{"formula": "barium zirconium tin oxide (Ba₂ZrSnO₆)", "sg": "P4/mmm", "xc": "GGA-PBE", "electron effective mass [electron masses]": 0.30}
{"formula": "MgPbLi₂P₂O₈", "sg": "P3̄", "case": "uniaxial strain ε = -0.8% along [112̄0]", "xc": "LDA", "remark": "doubtful", "electron effective mass [electron masses]": 0.72}
{"formula": "14H-SiC", "sg": "P3m1", "case": "ε_biax = +1.5% in the (101̄0) plane", "experimental value": "unstrained SiC (α, P63mc): electron mass = 0.6 m_e (averaged effective mass)", "xc": "GFN1-xTB (tight binding)", "electron effective mass [electron masses]": 0.65}
{"formula": "magnesium cadmium oxide (Mg₂CdO₃)", "sg": "Immm", "xc": "GGA-PBEsol", "electron effective mass [electron masses]": 0.26}
{"formula": "ordered Sn₀.₁Si₀.₄Ge₀.₅", "sg": "I4̄", "case": "uniaxially strained by +1% along [001], zero transverse strain", "xc": "GLLB-SC", "electron effective mass [electron masses]": 0.27}
{"formula": "LiPSe₂", "sg": "Cc", "case": "+2.4% biaxial strain parallel to (100), zero out-of-plane strain", "xc": "GGA-PBE", "electron effective mass [electron masses]": 0.46}
{"formula": "scandium yttrium nitride (ScYN₂)", "sg": "P3m1", "xc": "GGA-PBE", "electron effective mass [electron masses]": 0.73}
{"formula": "magnesium manganese sulfide (MgMnS₂)", "sg": "C2/m", "xc": "GGA-PBE", "remark": "doubtful", "electron effective mass [electron masses]": 1.00}